Calculated properties

Task: estimate the r²SCAN result for an O atom (bonded to 1 In, 1 Ga and 1 Zn; 3.71 Å from the defect) at an O vacancy (charge 0; the missing O was bonded to 3 In; nearest metals In at 1.7 Å, In at 2.1 Å, In at 2.4 Å, Ga at 2.9 Å and Ga at 3.5 Å) in amorphous phase of InGaZnO₄ (3 K/ps quench) (remark: such values missed their lab check; a learned potential made the glass).
Answer: ¹⁷O C_Q -4.23 MHz and EFG asymmetry parameter η 0.76